gaseous PbCl4 by PBE0-D3(BJ) → coordination bond length Pb-Cl, central atom to ligand 2.374 Å, intrinsic atomic orbital charge on the central Pb 1.20 e, q_Bader(Pb), central atom 1.72 e